At the PBEsol level, SnGe$_3$ (R3m) (+1.5% biaxial strain in the (0001) plane) shows a mean density of states in a window of roughly ±0.2 eV centred on E$_F$ of 0.077 states/eV per atom, a strain energy per atom of 4.409 meV/atom and a mean in-plane stress σ$_∥$ (positive = tensile) of 1.865 GPa.
According to BLYP, Co$_2$FeGa (P4/mmm) has a mean density of states in a window of roughly ±0.2 eV centred on E$_F$ of 0.462 states/eV per atom, a Fermi velocity averaged over the Fermi surface of 3.535 10⁵ m/s, a spin polarization ratio near the Fermi energy of 4.93 % and a max. atomic spin moment m$_s$ of 2.772 Bohr magnetons.
At the MS1 level, Nb$_2$V$_3$Fe (R-3m) shows a mean density of states in a window of roughly ±0.2 eV centred on E$_F$ of 0.804 states/eV per atom.
According to HSE06, Ti$_3$MoAl$_4$ (C2/m) has a mean density of states in a window of roughly ±0.2 eV centred on E$_F$ of 0.512 states/eV per atom.
At the HSE12 level, CoAuSn$_2$ (P-3m1) shows a mean density of states in a window of roughly ±0.2 eV centred on E$_F$ of 0.362 states/eV per atom and a Fermi velocity averaged over the Fermi surface of 9.794 10⁵ m/s.
According to HSE06+D3(BJ), ZrTaS$_4$ (Cm) has a mean density of states in a window of roughly ±0.2 eV centred on E$_F$ of 0.423 states/eV per atom, a VRH shear modulus G of 32.39 GPa, a VRH-averaged elastic modulus E of 81.59 GPa and a polycrystalline Poisson's ratio ν (Hill average) of 0.260.
At the HSE06 level, MoPd$_4$ (R-3m) (+0.75% biaxial strain in the (0001) plane) shows a mean density of states in a window of roughly ±0.2 eV centred on E$_F$ of 0.816 states/eV per atom, a strain energy per atom of 2.203 meV/atom and a mean in-plane stress σ$_∥$ (positive = tensile) of 2.861 GPa.
At the PBEsol level, GaAl2P3 (Immm) (on the lattice of GaAl2As3) shows a mean density of states in a window of roughly ±0.2 eV centred on E$_F$ of 0.509 states/eV per atom.
According to HSE06, ZnY$_3$N (Pm-3m) (on the lattice of MgY3N) has a mean density of states in a window of roughly ±0.2 eV centred on E$_F$ of 0.560 states/eV per atom.
According to r2SCAN+SOC, TiVGe (I4/mmm) (+1% uniaxial strain along [100]) has a mean density of states in a window of roughly ±0.2 eV centred on E$_F$ of 0.519 states/eV per atom.
At the HSE12s level, TaNbAu$_3$ (Cmcm) shows a mean density of states in a window of roughly ±0.2 eV centred on E$_F$ of 0.498 states/eV per atom.
According to PBEsol, Ta$_2$GaB (R3m) (on the lattice of Ta2GaC) has a mean density of states in a window of roughly ±0.2 eV centred on E$_F$ of 0.293 states/eV per atom and a Fermi velocity averaged over the Fermi surface of 5.252 10⁵ m/s.
According to HSE03, NbRh$_3$In$_2$ (P4/mmm) has a mean density of states in a window of roughly ±0.2 eV centred on E$_F$ of 0.447 states/eV per atom, a VRH shear modulus G of 75.36 GPa, a VRH-averaged elastic modulus E of 199.2 GPa, a C11 of 272.3 GPa, a C12 of 127.8 GPa and a C13 of 153.9 GPa.
According to vdW-DF-cx, NbF4 (I4/mmm) (+2% uniaxial strain along [100], other dimensions held) has a mean density of states in a window of roughly ±0.2 eV centred on E$_F$ of 0.658 states/eV per atom, a strain energy per atom of 4.457 meV/atom and a uniaxial stress (tension positive) of 5.121 GPa.
According to optPBE-vdW, Nb$_5$Ag (Cmmm) has a mean density of states in a window of roughly ±0.2 eV centred on E$_F$ of 1.003 states/eV per atom.
According to AM05, SrNiAuZn$_2$ (Cmcm) (remark: doubtful) has a mean density of states in a window of roughly ±0.2 eV centred on E$_F$ of 0.533 states/eV per atom.
At the mTASK level, BaLaAu$_2$Sn$_2$ (P-3m1) (+1% uniaxial strain along [0001]) shows a mean density of states in a window of roughly ±0.2 eV centred on E$_F$ of 0.622 states/eV per atom.
At the r2SCAN level, MoCu$_2$Au$_2$ (P-3m1) (on the lattice of MoPd2Au2) shows a mean density of states in a window of roughly ±0.2 eV centred on E$_F$ of 0.517 states/eV per atom.
At the r2SCAN+D4 level, Cu$_3$AsSe$_4$ (P-43m) shows a mean density of states in a window of roughly ±0.2 eV centred on E$_F$ of 0.372 states/eV per atom.
At the r2SCAN level, ZnCuSn$_2$P$_3$Sb (P1) shows a mean density of states in a window of roughly ±0.2 eV centred on E$_F$ of 0.365 states/eV per atom.
According to optB86b-vdW, Mn$_8$N (Fm-3m) (remark: doubtful: the result may owe much to the strain of another method's geometry) has a mean density of states in a window of roughly ±0.2 eV centred on E$_F$ of 1.419 states/eV per atom, a spin polarization ratio near the Fermi energy of 6.33 % and a max. atomic spin moment m$_s$ of 3.447 Bohr magnetons.
According to HISS, Hf2NbGa (P4/mmm) has a mean density of states in a window of roughly ±0.2 eV centred on E$_F$ of 0.723 states/eV per atom and a Fermi velocity averaged over the Fermi surface of 4.636 10⁵ m/s.
At the r2SCAN-L level, PdNiO$_2$ (R-3m) (+1% biaxial strain in the (0001) plane, other dimensions held) shows a mean density of states in a window of roughly ±0.2 eV centred on E$_F$ of 0.623 states/eV per atom, a Fermi velocity averaged over the Fermi surface of 2.938 10⁵ m/s, a strain energy per atom of 2.096 meV/atom and a mean in-plane stress σ$_∥$ (positive = tensile) of 3.601 GPa.
According to PBEsol, Y2PBi (P4/nmm) has a mean density of states in a window of roughly ±0.2 eV centred on E$_F$ of 0.244 states/eV per atom.
At the HSE06 level, V2GaN (P63/mmc) shows a mean density of states in a window of roughly ±0.2 eV centred on E$_F$ of 0.537 states/eV per atom.
According to v2-sregTM, PtCoO$_2$ (R-3m) (-1.2% biaxial strain in the (0001) plane) (remark: doubtful: the average over energy may be far from the value at the Fermi level itself, and can even change the other way) has a mean density of states in a window of roughly ±0.2 eV centred on E$_F$ of 0.152 states/eV per atom.
At the PBEsol level, Ti$_5$Pt$_3$ (Im-3m) (on the lattice of Ti5Rh3) shows a mean density of states in a window of roughly ±0.2 eV centred on E$_F$ of 0.838 states/eV per atom.
According to BLYP, Ag3AsSe4 (P-43m) (-2.4% biaxial strain in the (111) plane, other dimensions held) (remark: doubtful) has a mean density of states in a window of roughly ±0.2 eV centred on E$_F$ of 0.657 states/eV per atom.
At the TM level, CaLaNi$_2$Si$_4$ (Amm2) (+3% biaxial strain in the (100) plane) shows a mean density of states in a window of roughly ±0.2 eV centred on E$_F$ of 0.442 states/eV per atom.
At the SOGGA level, TiNi$_5$ (Cmmm) (-1% uniaxial strain along [001]) shows a mean density of states in a window of roughly ±0.2 eV centred on E$_F$ of 1.039 states/eV per atom, a strain energy per atom of 0.593 meV/atom and a uniaxial stress (tension positive) of -1.613 GPa.
At the revTPSS level, MgCu$_4$In (F-43m) shows a mean density of states in a window of roughly ±0.2 eV centred on E$_F$ of 0.455 states/eV per atom.
According to HSE06, AgGaTe$_2$ (R-3m) has a mean density of states in a window of roughly ±0.2 eV centred on E$_F$ of 0.430 states/eV per atom and a Fermi velocity averaged over the Fermi surface of 6.309 10⁵ m/s.